First-principles data

Formula	Symmetry	Case	Functional	Remark	Result
MgPd3P	-	thin film exposing the (010) face, around 8 Å in thickness, indices relative to the ordered structure's axes, outermost Mg exchanged for Li	GGA-PBEsol	-	near-Fermi-level density of states (DOS, window half-width ≈ 0.2 eV) 0.564 states/eV per atom
Mo8Ru	I4/mmm	(110) surface, 6.6 Å film	r²SCAN	-	near-Fermi-level density of states (DOS, window half-width ≈ 0.2 eV) 1.124 states/eV per atom
FeCo3Ni4	R3m	(11-20) surface plane, film thickness 4.9 Å	r²SCAN	-	near-Fermi-level density of states (DOS, window half-width ≈ 0.2 eV) 0.880 states/eV per atom; spin polarisation in the vicinity of the Fermi level -57.18 %; maximum local spin moment 3.260 μ_B
LaYBi	P4/nmm	(100) surface, 11.5 Å film	r²SCAN	-	near-Fermi-level density of states (DOS, window half-width ≈ 0.2 eV) 1.169 states/eV per atom
IrRh2Pt	P4/mmm	(110) surface plane, film thickness 9.6 Å	HSE	-	near-Fermi-level density of states (DOS, window half-width ≈ 0.2 eV) 0.915 states/eV per atom
CaPtCuGa2	I-4m2	-	BEEF-vdW	-	near-Fermi-level density of states (DOS, window half-width ≈ 0.2 eV) 0.499 states/eV per atom
Ti4MoCo3	P4/mmm	(110) surface, 4.3 Å film	vdW-DF-C09	doubtful	near-Fermi-level density of states (DOS, window half-width ≈ 0.2 eV) 1.041 states/eV per atom
Sc2MnFeCGe2	Cm	(010) surface plane, film thickness 3.7 Å	LDA	-	near-Fermi-level density of states (DOS, window half-width ≈ 0.2 eV) 0.814 states/eV per atom; spin polarisation in the vicinity of the Fermi level -10.55 %; maximum local spin moment 1.663 μ_B
Sc3Ni2Ga	P4/mmm	(101) surface plane, film thickness 12.0 Å	OFR2	-	near-Fermi-level density of states (DOS, window half-width ≈ 0.2 eV) 0.622 states/eV per atom
Nb2Pd	I4/mcm	(101) surface plane, film thickness 9.9 Å	AM05	-	near-Fermi-level density of states (DOS, window half-width ≈ 0.2 eV) 1.211 states/eV per atom
Ba2Au	I4/mcm	(100) surface, 15.7 Å film	GGA-PBEsol	-	near-Fermi-level density of states (DOS, window half-width ≈ 0.2 eV) 0.969 states/eV per atom
MgLaCu2Ga2	P-3m1	-	r2SCAN+SOC	-	near-Fermi-level density of states (DOS, window half-width ≈ 0.2 eV) 0.536 states/eV per atom
Hf2NbWC4	C2/m	(010) surface, 7.9 Å film	GGA-PBEsol	-	near-Fermi-level density of states (DOS, window half-width ≈ 0.2 eV) 0.399 states/eV per atom
La2Au6Al	P-3m1	-	WC	-	near-Fermi-level density of states (DOS, window half-width ≈ 0.2 eV) 0.441 states/eV per atom
Nb2FePd	P4/mmm	-	GGA-PBEsol	-	near-Fermi-level density of states (DOS, window half-width ≈ 0.2 eV) 0.816 states/eV per atom; mean carrier speed at the Fermi energy 3.708 10⁵ m/s
MgZr5Zn4	P4/mmm	-	GGA-PBEsol	-	near-Fermi-level density of states (DOS, window half-width ≈ 0.2 eV) 0.429 states/eV per atom